When RbTl2BSe3 [P21/m] is calculated with r2SCAN+rVV10, the density is 6.19 g cm⁻³, the energy relative to the most stable decomposition products is 5 meV atom⁻¹ and the E$_{coh}$ is 3.48 eV per atom. When Cs3Li3Sb2 [R-3m] is calculated with r2SCAN, the density is 3.43 g cm⁻³, the energy relative to the most stable decomposition products is 33 meV atom⁻¹ and the E$_{coh}$ is 2.11 eV per atom. We ran r2SCAN+D4 on SbN2F7 [Cm] and found that its density is 3.40 g cm⁻³. When Sc2Mg [I4/mmm] is calculated with r2SCAN, the density is 2.62 g cm⁻³, the E$_{coh}$ is 3.29 eV per atom and the total DOS at the Fermi energy is 0.536 per eV per atom. When MgPt [P4/mmm] is calculated with r2SCAN, the density is 11.78 g cm⁻³, the E$_{coh}$ is 4.58 eV per atom and the total DOS at the Fermi energy is 0.282 per eV per atom. When AuLiS$_{2}$ [No. 131] is calculated with r2SCAN+rVV10, the density is 5.59 g cm⁻³, the energy relative to the most stable decomposition products is 47 meV atom⁻¹ and the E$_{coh}$ is 3.46 eV per atom. We ran r2SCAN on Cs$_{2}$S$_{2}$O$_{7}$ (cesium pyrosulfate) [No. 5] and found that its density is 3.15 g cm⁻³, its energy relative to the most stable decomposition products is 14 meV atom⁻¹ and its E$_{coh}$ is 4.26 eV per atom. We ran r2SCAN+U on Mn2FeSbO6 [R-3] and found that its density is 5.71 g cm⁻³ and its energy relative to the most stable decomposition products is 61 meV atom⁻¹. As measured, it has a density of 5.63 g/cm³ (ilmenite type). When BaNb2WSe6 [P-6] is calculated with r2SCAN, the density is 6.34 g cm⁻³ and the E$_{coh}$ is 5.01 eV per atom. When Au$_{2}$YLu [No. 225] is calculated with r2SCAN, the density is 12.26 g cm⁻³, the energy relative to the most stable decomposition products is 33 meV atom⁻¹, the E$_{coh}$ is 4.74 eV per atom and the total DOS at the Fermi energy is 0.52 per eV per atom. We ran r2SCAN on Na2TiMoO6 [R3] and found that its density is 4.21 g cm⁻³, its energy relative to the most stable decomposition products is 53 meV atom⁻¹ and its E$_{coh}$ is 5.46 eV per atom. We ran PBEsol on OsCa$_{4}$Li$_{3}$N$_{4}$ [No. 65] and found that its density is 3.83 g cm⁻³ and its total DOS at the Fermi energy is 0.34 per eV per atom.